{"formula": "6-cation-layer free-standing (10-10) slab of hexagonal wurtzite ZnO (P63mc)", "case": "2×1 cell, with 2 × (O replaced by 2 F) on each face per 34 Å² cell", "xc": "r²SCAN+rVV10", "remark": "not checked against measurements", "surface energy (mean of both faces, relative to the crystal and free HF and H2O at 0 K) [J/m^2]": -0.15, "energy relative to the bulk wurtzite (P63mc) phase and free HF and H2O at 0 K [meV per cation]": -26.9, "total-energy change per oxygen atom of the bare film replaced by 2 F, with uptake of HF and release of H2O (exothermic if negative) [eV]": -1.517, "absolute electrostatic potential energy difference between the vacuum regions on either side of the slab [eV]": 0.00, "IP − IP_bare (each from the bulk valence band edge and averaged over both faces) [eV]": 1.69}
{"formula": "a free-standing (001) film of 6 cation layers cut from monoclinic (P21/c) Hf0.5Zr0.5O2", "case": "Hf and Zr in alternate planes, with 1 × (O replaced by 2 Cl) on each face per 27 Å² cell", "xc": "LDA on r²SCAN+rVV10 geometries", "remark": "not checked against measurements", "surface energy (mean of both faces, relative to the crystal and free HCl and H2O at 0 K) [J/m^2]": 0.66, "E_rel w.r.t. bulk monoclinic P21/c, HCl(g) and H2O(g) at 0 K [meV per cation]": 182.2, "parent-crystal ΔE vs. bulk monoclinic (P21/c) [meV per cation]": 0.3, "total-energy change per oxygen atom of the bare film replaced by 2 Cl, with uptake of HCl and release of H2O (exothermic if negative) [eV]": -2.073, "absolute electrostatic potential energy difference between the vacuum regions on either side of the slab [eV]": 0.37}
{"formula": "NiSi (nickel silicide)", "sg": "Pnma, No. 62", "case": "(101) face, outer planes as cut: Si/Si/Ni2/Ni at depths of 0.0/0.6/0.8/2.2 Å, axes: 5.2 × 3.4 × 5.6 Å", "xc": "rev-vdW-DF2", "remark": "not checked against measurements", "surface energy [J/m^2]": 2.00}
{"formula": "substrate-free TiO2 film (tetragonal rutile, P42/mnm) with (110) orientation and 4 layers of cations", "case": "2×1 cell, with 4 HF taken up on each face per 38 Å² cell", "xc": "PBEsol on r²SCAN+rVV10 geometries", "remark": "not checked against measurements", "surface energy (mean of both faces, relative to the crystal and free HF at 0 K) [J/m^2]": -1.02, "energy of adsorption on the initially bare film, per HF (negative when energetically favoured) [eV]": -0.923}
{"formula": "free-standing cubic (P-43m) ZrO2(111) slab with 8 cation layers", "case": "bare, held to its symmetry", "xc": "r²SCAN+rVV10", "remark": "not checked against measurements; keeps its phase only while its symmetry is held", "surface energy (mean of both faces) [J/m^2]": 1.39, "ΔE_tot w.r.t. the bulk P21/c phase [meV per cation]": 333.5, "E_rel with respect to the lowest minimum located for this film [meV per cation]": 17, "absolute electrostatic potential energy difference between the vacuum regions on either side of the slab [eV]": 0.08}
{"formula": "freestanding MgO thin film with (110) surfaces and 9 cation layers derived from the Fm-3m rocksalt structure", "case": "bare", "xc": "LDA on r²SCAN+rVV10 geometries", "remark": "not checked against measurements", "surface energy (mean of both faces) [J/m^2]": 2.55, "energy relative to the bulk rock salt (Fm-3m) phase [meV per cation]": 438.4, "absolute electrostatic potential energy difference between the vacuum regions on either side of the slab [eV]": 0.00}
{"formula": "WSi2", "sg": "I4/mmm", "case": "(103) surface, axes: 3.2 × 3.2 × 7.9 Å", "xc": "rev-vdW-DF2", "remark": "not checked against measurements", "surface energy [J/m^2]": 2.58}
{"formula": "free-standing (110) slab of monoclinic (P21/c) HfO2 with 8 cation layers", "case": "with 2 × (O replaced by 2 F) on each face per 38 Å² cell", "xc": "r²SCAN+rVV10", "remark": "not checked against measurements", "surface energy (mean of both faces, relative to the crystal and free HF and H2O at 0 K) [J/m^2]": -0.17, "E_rel w.r.t. bulk monoclinic P21/c, HF(g) and H2O(g) at 0 K [meV per cation]": -49.5, "total-energy change per oxygen atom of the bare film replaced by 2 F, with uptake of HF and release of H2O (exothermic if negative) [eV]": -2.444, "absolute electrostatic potential energy difference between the vacuum regions on either side of the slab [eV]": 0.00, "IP − IP_bare (each from the bulk valence band edge and averaged over both faces) [eV]": 3.64}
{"formula": "Pd2Si (palladium silicide)", "sg": "P-62m, No. 189", "case": "(10-10) face, outer planes as cut: Pd/Pd2Si/Pd/Si at depths of 0.0/1.5/3.0/3.4 Å", "xc": "optB88-vdW//rev-vdW-DF2", "remark": "not checked against measurements", "surface energy (at mid-range chemical potentials) [J/m^2]": 1.78}
{"formula": "CoSi2 (cobalt silicide)", "sg": "Fm-3m, No. 225", "case": "(311) face, outer planes as cut: Co/Si/Si/Co at depths of 0.0/0.4/1.2/1.6 Å", "xc": "rev-vdW-DF2", "remark": "not checked against measurements", "surface energy (at mid-range chemical potentials) [J/m^2]": 2.55, "surface energy (Si-poor limit) [J/m^2]": 2.49, "surface energy (Si-rich limit) [J/m^2]": 2.61}
{"formula": "substrate-free cubic CeO2 film (Fm-3m fluorite phase, (100) orientation, 6 cation layers)", "case": "with 1 H2O taken up on each face per 29 Å² cell", "xc": "r²SCAN on r²SCAN+rVV10 geometries", "remark": "the same calculation in r2SCAN+rVV10 missed its lab check", "surface energy (mean of both faces, relative to the crystal and free H2O at 0 K) [J/m^2]": 0.78, "energy of adsorption on the initially bare film, per H2O (negative when energetically favoured) [eV]": -1.638}
{"formula": "Ru(11-28) surface", "sg": "P63/mmc, No. 194", "case": "unreconstructed, vicinal to (0001)", "xc": "LDA on rescaled PBEsol geometries", "remark": "not checked against measurements", "surface energy [J/m^2]": 3.74}